Calculated properties

Q: What does HSE12s give for the neutral aluminum vacancy (site 3 of 3) in ordered CuGa0.5Al1.5 [P-4m2] (supercell size: 48 atoms)?
A: The density of states within about 0.4 eV of the Fermi level is 0.290 states/eV per atom.

Q: What does optPBE-vdW give for a phosphorus-for-arsenic substitution in Pt5NiAs [Pmmm] (1/4 substitution)?
A: The density of states within about 0.4 eV of the Fermi level is 1.090 states/eV per atom, the net spin moment of the cell is 0.000 μB and the largest spin moment on one atom is 0.652 μB.

Q: What does r²SCAN+rVV10 give for CoSn2 [I4/mcm]?
A: The density of states within about 0.4 eV of the Fermi level is 0.474 states/eV per atom.

Q: What does DFT (LDA) give for the neutral titanium vacancy in MgTi2C [P63/mmc] (supercell size: 32 atoms)?
A: The density of states within about 0.4 eV of the Fermi level is 0.801 states/eV per atom.

Q: What does HSEsol give for a cobalt-for-nickel substitution in Zr5NiSb3 [P63/mcm] (doped with 16.7% cobalt)?
A: The density of states within about 0.4 eV of the Fermi level is 0.481 states/eV per atom.

Q: What does DFT (LDA) give for a titanium-for-cobalt substitution in B2 cobalt monosilicide (doped with 12.5% titanium)?
A: The density of states within about 0.4 eV of the Fermi level is 0.760 states/eV per atom, the spin polarisation near the Fermi level is -14.00 %, the net spin moment of the cell is 2.183 μB and the largest spin moment on one atom is 0.330 μB.

Q: What does DFT-r2SCAN give for an indium-for-gallium substitution in MnRh6Ga [Pmmm] (1/4 substitution)?
A: The density of states within about 0.4 eV of the Fermi level is 0.942 states/eV per atom, the net spin moment of the cell is 0.001 μB and the largest spin moment on one atom is 3.547 μB.

Q: What does DFT-PBEsol give for ordered InAs0.6Sb0.4 [C2/m]?
A: The density of states within about 0.4 eV of the Fermi level is 0.524 states/eV per atom.

Q: What does DFT-r2SCAN give for a neutral Mg vacancy (site 1 of 3) in Mg5Pt6Al [Immm] (24-atom cell)?
A: The density of states within about 0.4 eV of the Fermi level is 0.222 states/eV per atom.

Task: estimate the r²SCAN+rVV10 result for a nickel-for-cobalt substitution in CoAuSn2 [P-3m1] (1/9 substitution).
Answer: density of states within about 0.4 eV of the Fermi level 0.536 states/eV per atom

Q: What does DFT-PBEsol give for Co substituting for Ir in RuIr3 [Pm-3m] (1 in 24)?
A: The density of states within about 0.4 eV of the Fermi level is 0.909 states/eV per atom, the spin polarisation near the Fermi level is -0.53 %, the net spin moment of the cell is 1.415 μB and the largest spin moment on one atom is 1.074 μB.

Q: What does HSE03 give for ordered LaTe0.75S0.25 [R-3m]?
A: The density of states within about 0.4 eV of the Fermi level is 0.501 states/eV per atom.

Q: What does DFT-r2SCAN give for Zn4CdIn3Ga4 [I4mm]?
A: The density of states within about 0.4 eV of the Fermi level is 0.369 states/eV per atom.

Task: estimate the r²SCAN+rVV10 result for Mg4RhCu3 [P4/mmm].
Answer: density of states within about 0.4 eV of the Fermi level 0.378 states/eV per atom

Task: estimate the DFT-PBEsol result for Fe5IrCo8 [Amm2].
Answer: density of states within about 0.4 eV of the Fermi level 1.210 states/eV per atom, spin polarisation near the Fermi level -23.93 %, largest spin moment on one atom 2.520 μB and energy of mixing from Ir3Co4 and Fe3Co4 in the I4/mmm structure -9.409 meV/atom

Task: estimate the DFT-r2SCAN result for La4Ni3PtSn2 [Cm].
Answer: density of states within about 0.4 eV of the Fermi level 0.712 states/eV per atom and energy of mixing from La2Ni2Sn and La2Pt2Sn in the Cmmm structure -8.150 meV/atom

Q: What does DFT-r2SCAN give for the neutral strontium self-interstitial in BaSrMn2O5 [P4/mmm] (supercell size: 36 atoms) (remark: not the ground state)?
A: The density of states within about 0.4 eV of the Fermi level is 0.129 states/eV per atom, the spin polarisation near the Fermi level is 99.64 %, the net spin moment of the cell is 34 μB and the largest spin moment on one atom is 3.588 μB.

Task: estimate the DFT-r2SCAN result for a calcium-for-barium substitution in ThCr2Si2-type Ba-122 (1/5 substitution).
Answer: density of states within about 0.4 eV of the Fermi level 0.751 states/eV per atom

Task: estimate the EV93 result for a neutral In-on-Ag antisite in SrAgIn2 [Cmcm] (32-atom cell).
Answer: density of states within about 0.4 eV of the Fermi level 0.383 states/eV per atom

Q: What does DFT (LDA) give for V4MoRh5 [P4/mmm]?
A: The density of states within about 0.4 eV of the Fermi level is 0.985 states/eV per atom.

Q: What does HISS give for L12 VPd3 (remark: doubtful: the run may have ended in a false, metastable or unconverged electronic or spin state)?
A: The density of states within about 0.4 eV of the Fermi level is 0.580 states/eV per atom, the spin polarisation near the Fermi level is -10.93 % and the largest spin moment on one atom is 2.435 μB.

Q: What does DFT-r2SCAN give for PtPdSi [Pnma]?
A: The density of states within about 0.4 eV of the Fermi level is 0.179 states/eV per atom.

Q: What does DFT-HSE06 give for Ti3Co2Pd2As4 [Pm]?
A: The density of states within about 0.4 eV of the Fermi level is 0.378 states/eV per atom.

Task: estimate the DFT-HSE06 result for In3Al5N6P2 [P3m1].
Answer: density of states within about 0.4 eV of the Fermi level 0.039 states/eV per atom